DFT results

* the reaction CHNH2* → CNH2* + H* on Ni-terminated δ-Ni2Si(100) (axes b < a < c): RPBE//rev-vdW-DF2 (remark: not checked against measurements) reaction energy (each species adsorbed separately) 0.47 eV
* NO adlayer on the Si-terminated HfSi(210) surface (b < c < a), slab area 1.07 × 10⁻¹⁴ cm² per cell: r²SCAN+rVV10//rev-vdW-DF2 (remark: not checked against measurements; may be too high, as it was run without spin) mean adsorption energy per adsorbate (negative if bound) (0.9 per nm²) -3.39 eV, mean adsorption energy per adsorbate (negative if bound) (3.7 per nm²) -3.29 eV, mean adsorption energy per adsorbate (negative if bound) (5.6 per nm²) -3.03 eV
* Zn_Rh in Rh(100) (site depth 3.7 Å): RPBE on rescaled rev-vdW-DF2 geometries (remark: the same calculation in rev-vdW-DF2 missed its lab check on pure metals) substitution energy (Zn taken from solid Zn, Rh returned to solid Rh) -0.38 eV
* amorphous oxide with a metal composition of In:Ga:Zn = 10:1:1, O atom (bonded to 4 In; to 3 In without the defect; 2.85 Å from the defect) at an O vacancy holding two H (charge 0; as two H on metals; the missing O was bonded to 3 In and 1 Zn; nearest metals In at 2.1 Å, In at 2.2 Å, Zn at 2.3 Å, In at 3.1 Å and In at 3.2 Å): DFT (r2SCAN) (remark: such values missed their lab check; a learned potential made the glass; the sign means little, as η is near 1) quadrupole coupling C_Q of ¹⁷O 2.06 MHz, field-gradient asymmetry η 0.91
* adsorbed NiCl2 + adsorbed Si → adsorbed NiCl + adsorbed SiCl on Si-terminated NiSi2(111): rev-vdW-DF2 (remark: this method missed its lab check; the path may rise further; the barrier may be too low, as DFT didn't follow the whole path; a lower minimum lies just before the saddle; only an estimate, as no saddle converged) activation barrier from the separately adsorbed reactants 0.16 eV
* Rh(OH) + O channel of gas-phase RhO(OH) dissociation: PBE0-D3(BJ)//ωB97X-D3(BJ) (remark: not checked against measurements) bond dissociation energy at 0 K 4.09 eV
* clean Ru(0001) surface, methoxo(methyl)bis(methylcyclopentadienyl)hafnium adsorbed on a full inhibitor layer of pyridine (bound by pyridine → pyridine*; 2.5 per nm²), less one molecule per cell,, 1.57 nm² of surface per supercell: optB88-vdW//r²SCAN+rVV10 (remark: not checked against measurements) molecular adsorption energy (negative if bound) -1.23 eV
* the reaction ScCp2* → Sc(cyclo[CCHCHCHCH])(Cp)* + H* on Al/Sc-terminated Al3Sc(111): harmonic transition-state theory on RPBE//rev-vdW-DF2 log10 of the forward rate constant in s⁻¹ (200 °C) 4.6, log10 of the forward rate constant in s⁻¹ (300 °C) 6.1, log10 of the forward rate constant in s⁻¹ (400 °C) 7.1, log10 of the backward rate constant in s⁻¹ (300 °C, per site at unit coverages) 2.7
* amorphous In-Ga oxide (In:Ga = 1:5), In atom (bonded to 6 O; 3.26 Å from the defect) at interstitial H (charge +1; as a hydroxyl; nearest metals Ga at 2.3 Å, Ga at 2.4 Å, Ga at 2.5 Å, In at 3.1 Å and In at 3.2 Å): DFT (r2SCAN) (remark: such values missed their lab check, which had only other elements; a learned potential made the glass) quadrupole coupling C_Q of ¹¹⁵In 76 MHz, field-gradient asymmetry η 0.55
* gas-phase reaction [BMe2(NEt2)]2 → 2 BMe2(NEt2): ωB97M-V//PBE0-D3(BJ) (remark: not checked against measurements) dissociation enthalpy at 298 K 22.2 kJ/mol, Gibbs energy of reaction at 298 K and 1 bar -64 kJ/mol, Gibbs energy of reaction at 500 K and 1 bar -117 kJ/mol, Gibbs energy of reaction at 700 K and 1 bar -167 kJ/mol
* perovskite SrTiO3, (110) film clamped to the lattice of LaNiO3, space group Imm2, pseudocubic axes a ≤ b: DFT (PBEsol) (remark: the same calculation in r2SCAN+rVV10 missed its lab check; functionals disagree on whether it's polar; the cell is polar, so this may be a frozen ferroelectric's response; r2SCAN+rVV10 missed a lab check of how strain shifts anatase's soft mode; omits the quantum motion that keeps real SrTiO3 non-polar) soft-mode frequency along a 62 cm-1, soft-mode frequency along b 62 cm-1, soft-mode frequency along c 148 cm-1, soft-mode share of the ionic permittivity along a 0.30, soft-mode share of the ionic permittivity along b 0.32, soft-mode share of the ionic permittivity along c 0.42
* gaseous Cu(C9H15N2)2 (C9H15N2 has SMILES CCN=C(C)C=C1CCC[N-]1), from the crystal with space group C2/c, 2 formula units per primitive cell: r²SCAN on an unrelaxed geometry taken from a crystal energy of the S = 3/2 state relative to the S = 1/2 state 254 kJ/mol
* Pt in #225, copper as a solute on the (111) face, unreconstructed vicinal (332) surface, close-packed B-type steps (triangular microfacet), terrace width 12.8 Å, one Cu per 8.3 Å of step length, relative to Cu substituting for a surface Pt atom at the terrace center: DFT (PBEsol) (remark: not checked against measurements) site energy (in place of a step-edge Pt atom) -0.22 eV, site energy (in place of a top-layer Pt atom at the step's foot) 0.04 eV, site energy (attached to the step as an adatom, with the extra Pt atom at the bulk's energy) -0.04 eV, site energy (as an adatom on the terrace, with the extra Pt atom at the bulk's energy) 0.58 eV
* a-Al2O3 slab with 7.2 surface OH per nm², reaction O-H* + MoO2Br2 → O-MoO2Br* + HBr at a full inhibitor layer of bis(dimethylamino)dimethylsilane (bound by SiMe2(NMe2)2 + H* → SiC4H12N* + C2H7N; 1.8 per nm²), less one molecule per cell,, at a gas pressure of 10 Pa, in a 1.11 nm² simulation cell: transition-state theory on optB88-vdW//r²SCAN+rVV10 (remark: not checked against measurements; one patch of a glass that a learned potential made; the slab has a lower form; with estimated vibrations) log10 of the net rate per site in s⁻¹, ignoring competing reactions (250 °C) 4.1, log10 of the net rate per site in s⁻¹, ignoring competing reactions (400 °C) 3.9, log10 of the net rate per site in s⁻¹, ignoring competing reactions (550 °C) 3.3
* isolated neutral Ne–Ba diatomic system, energy: CM frame, scattering: classical, potential: repulsive part, state: lowest found: scalar-relativistic r²SCAN (remark: not checked against measurements) momentum-transfer cross section (at 100 eV) 3.58 Å², momentum-transfer cross section (at 300 eV) 2.13 Å², momentum-transfer cross section (at 1000 eV) 1.07 Å²
* W(110) + (2×1)-O(3-fold hollow) at θ = 1/2, reaction BuSH → SBu* + H* (by S-H scission, on the surface's metal atoms; BuSH = butanethiol), at a gas pressure of 10 Pa, in a 1.13 nm² simulation cell: transition-state theory on optB88-vdW//r²SCAN+rVV10 (remark: r2SCAN+rVV10 missed its lab check on sticking probabilities) log10 of the net rate per site in s⁻¹, ignoring competing reactions (150 °C) 4.4, log10 of the net rate per site in s⁻¹, ignoring competing reactions (250 °C) 4.4, log10 of the net rate per site in s⁻¹, ignoring competing reactions (350 °C) 4.3, log10 of the net rate per site in s⁻¹, ignoring competing reactions (450 °C) 4.3
* isolated neutral Co–Kr diatomic system, zero of energy at infinitely separated atoms, lowest electronic state obtained: scalar-relativistic ωB97M-V (remark: not checked against measurements) interaction energy (0.6 Å apart) 879.7 eV, interaction energy (0.7 Å apart) 515.9 eV, interaction energy (0.8 Å apart) 300.9 eV, interaction energy (0.9 Å apart) 177.2 eV, interaction energy (1 Å apart) 109.1 eV, interaction energy (1.1 Å apart) 69.19 eV
* gas-phase reaction Al(CH3CH(CH3)O)(N(CH3)2)2 → AlH(N(CH3)2)2 + CH3C(CH3)O: transition-state theory on ωB97M(2)//PBE0-D3(BJ) with Lindemann falloff (remark: the same calculation in ωB97M-V missed its lab check on main-group rates; the saddle lies below the separated products) log10 of the rate constant in s⁻¹ (300 °C, in 100 Pa of N2) -1.0
* O interstitial near the amorphous HfO2/amorphous In3GaZn2O8 interface, 5.8 Å into the amorphous In3GaZn2O8 from interface 2, bonded to 1 O at charge +2, bonded to 1 Ga + 2 In + 1 Zn at charge -2: TASK (remark: one site in one model; one charge is only metastable; the glass itself may hold the carrier; the defect moves or rebonds away from this site; not converged with the cell's size; the same calculation in HSE06 missed its lab check) transition level above valence band of amorphous In3GaZn2O8 (+1/0) -0.48 eV
* substitutional Al on the Ti site in amorphous TiB2, site-averaged: DFT (r2SCAN) (remark: not checked against measurements; a learned potential made the glass; other atoms move most in some hops; some hops end in hardly any well; sites were chosen for an easy hop of the host's atom) barrier to hop into a neighbouring Ti vacancy 0.80 eV, activation energy of the vacancy hop relative to Ti's own (barrier difference less binding) -1.02 eV
* H-terminated Si(100)-(2×1) (one H per dimer atom), band of the Si-H stretch of SiH bonded to three Si (2 modes per cell) at the reacting site before the step Si-H* + HfI4 → Si-HfI3* + HI, computational cell 1.2 nm² in area: rev-vdW-DF2 mean length of the stretching bonds 1.505 Å
* low-density amorphous structure of InGaZnO4 at 5.53 grams per cubic centimetre, In atom (with a share of the trapped electrons; neighbours O at 2.17, 2.23, 2.29 and 2.30 Å; nearest metal Zn at 3.01 Å; 4.04 Å from the defect) at interstitial H (charge -1; as a hydroxyl; nearest metals Ga at 2.3 Å, Zn at 2.4 Å, Zn at 2.7 Å, Ga at 2.8 Å and In at 2.9 Å): DFT (r2SCAN) (remark: such values missed their lab check, which had only other elements; a learned potential made the glass; metals trap two of the electrons, and in HSE06 such forms are almost never as stable as charge +1; the sign means little, as η is near 1) quadrupole coupling C_Q of ¹¹⁵In -253 MHz, field-gradient asymmetry η 0.99
* ZrAl3-type Pd3Tl, DFT-r2SCAN optimised crystal structure: hybrid DFT (HSE06) mean Fermi velocity 7.35 ×10⁵ m/s
* In-Ga-O in the amorphous phase (In:Ga at. ratio 1:1), O atom (bonded to 2 In and 1 Ga at 1.83 to 2.12 Å) (the lower in coupling of 2 such), no defects, quench #4: LAK on r²SCAN geometries (remark: such values missed their lab check; a learned potential made the glass) quadrupole coupling C_Q of ¹⁷O 3.02 MHz
* SiI4 adsorbed on the Si-terminated CoSi2(111) surface: rev-vdW-DF2 (remark: this method missed its lab check) adsorption energy (negative if bound) -0.73 eV, formation energy (against HI(g), SiH4(g) and H2(g)) -3.39 eV
* gas-phase reaction RuCp2 + Si(OH)(NH2)3 → Ru(OSi(NH2)3)Cp + CpH, second reactant: a molecular model of a silanol on nitride; surface modeled: silicon nitride: ωB97X-D3(BJ) Ru-C distance (reacting bond in the first reactant) 2.17 Å, Ru-C Mayer bond order (reacting bond in the first reactant) 2.44, Hirshfeld charge on the Ru in the first reactant 0.30 e, H-O distance (reacting bond in the second reactant) 0.96 Å, H-O Mayer bond order (reacting bond in the second reactant) 0.94
* the gas-phase dissociative ionization e⁻ + BCl2(OH) → BCl(OH) + Cl⁺ + 2 e⁻: r²SCAN-D4//ωB97X-D3(BJ) (remark: not checked against measurements) thermochemical threshold energy at 0 K 18.04 eV
* monoclinic (P21/c) Hf0.5Zr0.5O2 with Ti on 12.5% of the cation sites, clamped to the polar phase's (111) plane at 0% biaxial strain, in its own lowest orientation, one quasi-random Hf14Zr14Ti4O64 cell: r²SCAN+rVV10 (remark: the monoclinic phase is strongly distorted) volume per cation site 34.65 Å³, mean in-plane stress (positive if tensile) 2.4 GPa
* non-crystalline silicon oxycarbide containing 9 atom % C but no H (simulation cell Si42C10O64), reaction Si-O + NH3 → Si-NH2 + H-O of one molecule with one Si-O bond, attack at the Si of one SiO4 unit, 1.61 Å bond taken as typical, leaving O shared by 2 Si with a bridging angle of 122°: PBE0-D3(BJ) on r²SCAN+rVV10 geometries (remark: the same calculation in r2SCAN+rVV10 missed its lab check on reaction energies; the glass is a bond-switching model; other bonds change too) reaction energy (from the free gas and the empty glass, negative if favourable) 0.95 eV
* the aqueous cleavage of the Si-N bond of Si(NHSiH3)2F-NHSiH3 (a cluster model of silicon nitride) by H3PO4 with H3O⁺, 3 further explicit waters, etchant at 1 mol/L, its parts already together, associative path: ωB97M-V/C-PCM//B3LYP-D4 (remark: this method missed its lab check) Gibbs energy of the reactant complex relative to the separated reactants (25 °C) 9.5 kJ/mol, Gibbs energy of the first transition state relative to the separated reactants (Si-O forms, 25 °C) 26.1 kJ/mol, Gibbs energy of the intermediate relative to the separated reactants (adduct, 25 °C) -3.6 kJ/mol, Gibbs energy of the second transition state relative to the separated reactants (Si-N breaks, 25 °C) 10.9 kJ/mol, Gibbs energy of the product complex relative to the separated reactants (25 °C) -33.5 kJ/mol
* F segregated to the Σ3(110) twist grain boundary of bcc Mo, one solute per 0.84 nm² of boundary area: DFT (PBEsol) (remark: only its sign in r2SCAN was checked against measurements) Rice-Wang change in the work of separation per solute atom (negative if embrittling) (solute at its most stable site on either fracture surface) -4.55 eV
* yttrium-doped wurtzite Al0.75Sc0.25N (8.33% of cation sites), no applied stress, one SQS realization with cell contents Al32Sc12Y4N48: DFT (PBEsol) static permittivity perpendicular to c (at fixed strain) 10.27, static permittivity along c (at fixed strain) 14.24